Calculated properties

RPBE on rescaled rev-vdW-DF2 geometries run on tetragonal MoSi₂(112) slab with one atom of its terminating Si plane replaced by Rh, optimized geometry has Rh off its nominal site (remark: the same calculation in rev-vdW-DF2 missed its lab check on pure metals) finished: substitution energy (Rh taken from solid Rh, Si returned to solid Si) = 0.54 eV, segregation energy (from the like site 4.4 Å deep, negative if this site is favored) = -1.75 eV
ωB97M-V//ωB97X-D3(BJ) run on gas-phase ion-pair formation e⁻ + Hf(OMe)4(NHMe2) → Hf(OMe)3(NHMe2)⁺ + OCH3⁻ + e⁻ (remark: not checked against measurements) finished: thermochemical threshold energy at 0 K = 7.61 eV
r2SCAN with HSE06 band edges run on wurtzite AlN (space group P63mc), Sn on Al's site (remark: this method missed its lab check on levels) finished: zero phonon line (hole capture at charge -1) = 4.41 eV, relaxation energy (hole capture at charge -1) = 1.09 eV, mean phonon energy (hole capture at charge -1) = 63 meV, lower bound on the Huang Rhys factor (hole capture at charge -1) = 17.4, classical barrier to nonradiative capture (hole capture at charge -1) = 2.54 eV, emission width at 300 K (hole capture at charge -1) = 0.67 eV
r2SCAN with HSE06 band edges + a polaron self-interaction correction run on Si2CN4 (space group Aea2), In on Si's site (remark: this method missed its lab check on levels) finished: zero phonon line (electron capture at charge 0) = 4.49 eV, relaxation energy (electron capture at charge 0) = 0.68 eV, mean phonon energy (electron capture at charge 0) = 81 meV, lower bound on the Huang Rhys factor (electron capture at charge 0) = 8.3, classical barrier to nonradiative capture (electron capture at charge 0) = 5.38 eV, emission width at 300 K (electron capture at charge 0) = 0.58 eV
PBE0-D3(BJ)//ωB97X-D3(BJ) run on the gas-phase dissociative electron attachment e⁻ + Ge2 → Ge⁻ + Ge, parent molecule: digermanium (remark: not checked against measurements; an atom's spin-orbit lowering may be too small) finished: thermochemical threshold energy at 0 K = 1.52 eV
LAK on r2SCAN geometries run on amorphous multicomponent oxide with In, Ga and Zn cations in a mole ratio of 1:1:2, O atom (bonded to 2 In and 2 Zn; 2.39 Å from the defect) at an O vacancy holding one H (charge -1; as H on metal; the missing O was bonded to 1 In and 2 Zn; nearest metals Zn at 1.6 Å, Zn at 1.9 Å, In at 2.0 Å, Zn at 3.0 Å and Zn at 3.1 Å) (remark: such values missed their lab check; a learned potential made the glass; it may ionize in a larger cell; metals trap two of the electrons, and in HSE06 such forms are almost never as stable as charge +1) finished: quadrupole coupling C_Q of ¹⁷O = -2.10 MHz
scalar-relativistic ωB97M-V run on isolated system of one neutral molybdenum atom and one neutral tin atom, lowest electronic state found, relative to the separated-atom limit (remark: not checked against measurements) finished: interaction energy (0.8 Å apart) = 596.2 eV, interaction energy (0.9 Å apart) = 367.7 eV, interaction energy (1 Å apart) = 236.7 eV, interaction energy (1.1 Å apart) = 156.5 eV, interaction energy (1.2 Å apart) = 104.6 eV, interaction energy (1.3 Å apart) = 70.27 eV
r2SCAN+rVV10 run on a single Cu adatom on Ta(110) with Ga in a quarter of its top layer (remark: this method missed its lab check on metal adatoms; the added element's arrangement is assumed) finished: adsorption energy from the free atom (negative if bound) = -3.905 eV
detailed balance with unit sticking on optB88-vdW//rev-vdW-DF2 run on CpH adsorbed on Al/Rh-terminated RhAl(110) (remark: the same calculation in rev-vdW-DF2 missed its lab check on binding energies) finished: log10 of the desorption rate constant in s⁻¹ (200 °C) = 2.7, log10 of the desorption rate constant in s⁻¹ (300 °C) = 5.4, log10 of the desorption rate constant in s⁻¹ (400 °C) = 7.2
LDA run on rutile-structured TiO₂ with 1 calcium substituted for titanium and 1 missing oxygen atom per 8 formula units, most stable of the configurations tested, unstressed, monoclinic Cm, axes as in ideal rutile with a ≤ b (remark: not checked against measurements) finished: lattice constant a = 4.669 Å, lattice constant b = 4.669 Å, lattice constant c = 3.006 Å, volume per formula unit = 32.66 Å³, largest deviation of a cell angle from 90° = 4.7 degrees
r2SCAN on r2SCAN+rVV10 geometries run on bare Mo(110), adsorbed product of the step WCl4* → WCl3* + Cl* (earlier: WCl5 dissociates at its bond to Cl), coverage 0.89 per nm² (remark: the product may have lower forms) finished: work function with the adsorbate = 4.22 eV
r2SCAN on HSE06 geometries run on α-quartz SiO2 (space group P3221), C on O's site next to P on Si's site, charge 0, spin 1/2, about C1 symmetry, nucleus: O with 1 P at 1.58 Å and 1 Si at 1.65 Å, 2.64 Å from the atom with the most spin (remark: in a test radical the isotropic part was over 25% off the all-electron value) finished: isotropic ¹⁷O hyperfine coupling a = -7.99 MHz, axial ¹⁷O hyperfine coupling b (A∥ = a + 2b) = -6.15 MHz
CCSD(T)//PBE0-D3(BJ) run on gas-phase reaction Ba(OtBu)2 → Ba(OH)(OtBu) + Me2C=CH2 (remark: not checked against measurements) finished: reaction enthalpy at 298 K = 64.5 kJ/mol
HSE06 run on β-gallia, Te on the O site, 3-fold Ga-coordinated O site, mean distance 1.91 Å, total magnetic moment 0 μB for q = +2 and 1 μB for q = +1 (remark: a lower electronic state was found; one charge is never the lowest (negative U); one vibration describes it poorly; the host also self-traps holes; such barriers missed their lab check, and real ones can be far lower) finished: classical capture barrier from the configuration-coordinate curves (hole capture at charge +1) = 0.16 eV, Marcus capture barrier (hole capture at charge +1) = 0.04 eV
HSE06 run on O vacancy near the interface of Al₂O₃ on cation-terminated In₀.₅Ga₀.₅As(001), 3.3 Å into the amorphous Al2O3 from interface 2, the lower cation-terminated (001) face of In0.5Ga0.5As against Al2O3, at a site bonded to 3 Al (remark: one site in one model; one charge is only metastable; a nearby site is lower; a lower state of another sort isn't counted; a lower structure may be missing; this method missed its lab check; includes rebonding) finished: mass-weighted displacement ΔQ between the charge states (+2/+1) = 10.2 amu^½ Å
PBEsol + Boltzmann transport with a constant mean free path run on NaCu4Sb2 (space group R-3m), r2SCAN structure (remark: the same calculation in r2SCAN missed its lab check; the mean Hall coefficient's sign depends on the scattering that is assumed; so anisotropic that a polycrystal's value can lie far from the mean; numerically unsure, as it hardly conducts in one direction) finished: ordinary weak-field Hall coefficient at 295 K (negative if electron-like) (field along a) = 16.5 ×10⁻¹⁰ m³/C, ordinary weak-field Hall coefficient at 295 K (negative if electron-like) (field along c) = 3.98 ×10⁻¹⁰ m³/C, ordinary weak-field Hall coefficient at 295 K (negative if electron-like) (averaged over directions) = 12.3 ×10⁻¹⁰ m³/C